Computed values

GdMgAu (space group P-62m, No. 189) by r²SCAN => Gd-site field-gradient asymmetry parameter 0.06
ordered Hf0.5Ti0.5O2 (space group I4_1/a, No. 88), interstitial Ti, at the chemical potential limit most favorable to the defect by r2SCAN with HSE06 band edges (remark: further charges may be stable) => formation energy at the VBM for charge state +1 -0.78 eV
AgAuSn6 (space group R-3), 197Au Mössbauer spectrum by r²SCAN => Mössbauer quadrupole splitting of gold 1.52 mm/s, gold electric field gradient (V_zz) 14.3 ×10²¹ V/m², Au-site field-gradient asymmetry parameter 0.01
Ba2Pt3IrO12 (space group C2/m), 193Ir Mössbauer spectrum by r²SCAN => Mössbauer quadrupole splitting of iridium -5.33 mm/s, iridium electric field gradient (V_zz) -33.9 ×10²¹ V/m², Ir-site field-gradient asymmetry parameter 0.35
TlBaFe2Br8 (space group P1, No. 1) by r2SCAN+U+rVV10 => m*_DOS (electrons) 14 mₑ, electron effective density of states (Nc) at 300 K 1.4e+21 cm⁻³, energy separation to the next conduction band of the same spin 0.02 eV, m_h 20 mₑ, effective hole mass for density of states calculations 9.6 mₑ, hole effective density of states (Nv) at 300 K 7.5e+20 cm⁻³
PdCr6S8 (space group R-3) by r²SCAN => antiferromagnetic-to-paramagnetic transition temperature 242 K, magnon bandwidth W 103 meV, maximum spin wave speed c_max 20 km s⁻¹
C14 FeBe2 (space group P63/mmc) by r2SCAN+SOC => magnetocrystalline anisotropy energy per unit volume -0.23 MJ/m³, anisotropy energy E_ani -0.038 meV per magnetic atom
RbBrCl2 (space group R-3m, No. 166) by r2SCAN+rVV10 shifted to the HSE06 gap => reciprocal dispersive power 18
amorphous Si3N4, Co on Si's site, mean over sites by r²SCAN (remark: the same calculation in HSE06 failed its lab check in oxides; a learned potential made the glass) => (1-/0) acceptor level above the valence band 0.35 eV, (2-/1-) double acceptor level above the valence band 1.47 eV, (3-/2-) triple acceptor level above the valence band 3.17 eV
U2Cu4As5 (space group I4/mmm, No. 139) by r²SCAN => normalized first moment of the occupied As 4s projected density of states about E_F -11.40 eV, As 4p electron count per atom (filled states) 3.6, normalized first moment of the occupied As 4p projected density of states about E_F -3.63 eV
La3Al5S12 (space group Ia-3d, No. 230), calculated at 300 K by r²SCAN => frequency below which phonons contribute 50% of κ_L in 100 nm grains 46 1/cm, frequency below which phonons contribute 90% of κ_L in 100 nm grains 193 1/cm
VAs (space group Cmcm, No. 63) by r²SCAN => antiferromagnetic-to-paramagnetic transition temperature 228 K, Curie–Weiss temperature -47 K, maximum spin wave speed c_max 44 km s⁻¹, magnon velocity (minimum) 30 km s⁻¹
Cs2OsP2 (space group Ibam, No. 72) by r2SCAN+rVV10 => osmium electric field gradient (V_zz) -6.30 ×10²¹ V/m², Os-site field-gradient asymmetry parameter 0.70
F-43m AlAs(110) on Cmc21 Bi2GeO5(100) by r2SCAN+rVV10 with HSE06 band edges (remark: this method missed its lab check) => conduction band offset E_c(AlAs) − E_c(Bi2GeO5) 1.11 eV
Ag2MnTeO6 (space group R3, No. 146), calculated at 600 K by r2SCAN+U => frequency below which phonons contribute 50% of κ_L in 100 nm grains 112 1/cm, frequency below which phonons contribute 90% of κ_L in 100 nm grains 329 1/cm
RbTl2VCl5 (space group Immm, No. 71) by r2SCAN+SOC => magnetocrystalline anisotropy energy per unit volume 0.0046 MJ/m³, anisotropy energy E_ani 0.0075 meV per magnetic atom